Simulation summary

Bismuth substituting for zirconium (Bi(Zr)) in ZrTe₅ (space group Cmcm) (substitution level 1/6) was studied in optB86b-vdW, where its computed ε(lowest unoccupied) − ε(highest occupied) equals 0.000 eV.
Within HSE, tungsten substituting for cadmium (W(Cd)) in CdSiP₂ (space group I4̄2d) (substitution level 1/8) is found to have a computed ε(lowest unoccupied) − ε(highest occupied) of 0.935 eV.
A neutral molybdenum vacancy (V(Mo)) in CrMo₃ (space group Pm3̄n) (32-atom host supercell, Mo-rich regime) was studied in r2SCAN-L (remark: doubtful: it includes the strain energy of another functional's geometry), where its formation energy E_f equals 3.18 eV.
Ni₂PdB (space group Cmcm) was studied in HSE (remark: doubtful: it relaxed to a cell whose proportions differ from the given one's by over 8%), where its computed bandgap energy equals 0.00 eV.
Within r²SCAN, a neutral cadmium vacancy (V(Cd)) (site 2 of 3) in ZnCd₄Mg₃O₈ (space group Pmm2) (calculated in a cell of 32 atoms) is found to have an average outward relaxation of the first-neighbor shell around the defect of 0.141 Å and a largest atomic shift in the host crystal of 0.174 Å.
Within HSE, copper substituting for cadmium (Cu(Cd)) (site 3 of 3) in HfGa₂Cd₃O₈ (space group P1) (substitution level 1/6) is found to have a ΔE_sub of 1.00 eV.
Within GGA-PBEsol, a neutral aluminum vacancy (V(Al)) (next to 2 Rh and 6 Ru) in Al₃RhRu₂ (space group P3̄m1) (calculated in a cell of 36 atoms) is found to have a DOS near EF (about ±0.4 eV) of 0.705 states/eV per atom.
A neutral tungsten antisite on the tantalum site (W(Ta)) in WTaSSe₃ (space group P3̄m1) (calculated in a cell of 36 atoms) was studied in HSE, where its DOS near EF (about ±0.4 eV) equals 0.261 states/eV per atom.